Computed values

Within PBE0-D4//rev-vdW-DF2, solid Pd(C8H5F3NO)2 (C8H5F3NO has SMILES [O-]C(=Cc1ccccn1)C(F)(F)F) (molecular crystal, space group P-1, 2 formula units per primitive cell) (remark: the same calculation in rev-vdW-DF2 missed its lab check on differences between like compounds) is found to have an enthalpy of sublimation at 298 K of 138.4 kJ/mol.